Simulation summary

Within r2SCAN on r2SCAN+rVV10 geometries, a surface Mo atom (bonded to H and 10 Mo, and to C of the adsorbate; level with the adsorbate-free surface's top heavy atom) beside intact adsorbed (benzene)(1,3-cyclohexadiene)ruthenium on bare Mo(110) (coverage 0.89 per nm²) (remark: partly dissociated, with a bond stretched by over 18%) is found to have an initial-state Bader charge of Mo (no core hole) of 0.13 e and a net Bader charge of the core-ionized molybdenum atom, core-hole charge included of -0.31 e.